compound	case	theory	remark	Fermi energy measured from the bottom of the conduction band [eV]
3C-SiC (F-43m) with P on 6.25% of the C sites (3.0×10²¹ cm⁻³)	periodic array of neutral dopants, at the undoped r2SCAN lattice, no spin-orbit coupling	LAK on r2SCAN geometries	not checked against measurements; the Fermi level is uncertain	0.836
Si3Ge (P-4m2) with As on 6.25% of the Ge sites (7.5×10²⁰ cm⁻³)	ordered alloy, periodic array of neutral dopants, at the undoped r2SCAN lattice, no spin-orbit coupling	r2SCAN	not checked against measurements; the sampled k-points may miss some valleys	0.443
cubic In2O3 (space group Ia-3) in which H replaces 2.08% of the O atoms (9.5×10²⁰ cm⁻³)	periodic neutral impurities, r2SCAN lattice of the undoped host, spin-orbit coupling neglected	LAK on r2SCAN geometries	not checked against measurements	0.995
heavily bismuth-doped 3C-SiC (F-43m, doping concentration 3.0×10²¹ cm⁻³, 6.25% Si-site substitution)	periodic neutral impurities, r2SCAN lattice of the undoped host, spin-orbit coupling neglected	LAK on r2SCAN geometries	not checked against measurements	0.895